When Os on Hf's site in monoclinic HfO2 (P21/c) (charge -3, spin 1/2, about C1 symmetry, nucleus: Hf with 7 O at 2.05 to 2.21 Å, 3.52 Å from the atom with the most spin, mean of 2 alike) is calculated with DD-PBE0 on HSE06 geometries (remark: this charge is never the stable one), the local spin population from Voronoi analysis is 0.003 electrons.

When In on Si's site next to interstitial Ni in diamond cubic Si (Fd-3m) (charge 0, spin 1/2, about Cs symmetry, nucleus: Si with 3 Si at 2.33 to 2.35 Å, 1 Ni at 2.35 Å and 1 In at 2.68 Å, 2.35 Å from the atom with the most spin, mean of 2 alike) is calculated with r2SCAN on HSE06 geometries, the local spin population from Voronoi analysis is 0.102 electrons.

We ran r2SCAN on HSE06 geometries on a nearest-neighbor V_P–Si_Ga pair in 3C-GaP (charge +1, spin 1/2, about Cs symmetry, nucleus: P with 4 Ga at 2.35 to 2.38 Å, 5.89 Å from the atom with the most spin, mean of 2 alike) (remark: this charge is never the stable one) and found that its local spin population from Voronoi analysis is 0.044 electrons.

We ran PBEsol on HSE06 geometries on Sc_Al in alpha-Al2O3 (R-3c) (charge -1, spin 1/2, about C1 symmetry, nucleus: Sc with 6 O at 2.04 to 2.19 Å, part of the defect and with the most spin) and found that its local spin population from Voronoi analysis is 0.489 electrons.

We ran PBEsol on HSE06 geometries on a nearest-neighbor Ti_Zr–Hf_Zr pair in baddeleyite (ZrO2) (charge -2, spin 1, about C1 symmetry, nucleus: Ti with 7 O at 2.15 to 2.34 Å, part of the defect and with the most spin) and found that its local spin population from Voronoi analysis is 1.305 electrons.

We ran DD-PBE0 on HSE06 geometries on a vanadium substitutional on Si complexed with a S substitutional on C in 4H-SiC (4H polytype, charge +2, spin 1/2, on the quasi-cubic site of C and the quasi-cubic site of Si, about Cs symmetry, nucleus: Si with 4 C at 1.86 to 1.90 Å, 3.23 Å from the atom with the most spin, mean of 2 alike) and found that its local spin population from Voronoi analysis is 0.004 electrons.

We ran HSE06 on In on Sn's site next to Sb on Sn's site in rutile SnO2 (P42/mnm) (charge +1, spin 1/2, about Cs symmetry, nucleus: Sn with 6 O at 2.07 to 2.08 Å, 3.7 Å from the atom with the most spin) and found that its local spin population from Voronoi analysis is 0.000 electrons.

We ran r2SCAN on HSE06 geometries on a nearest-neighbor P_In–C_P pair in cubic InP (F-43m) (charge 0, spin 1/2, about Cs symmetry, nucleus: P with 1 P at 2.37 Å and 3 In at 2.60 to 2.67 Å, 3.8 Å from the atom with the most spin, mean of 2 alike) and found that its local spin population from Voronoi analysis is 0.086 electrons.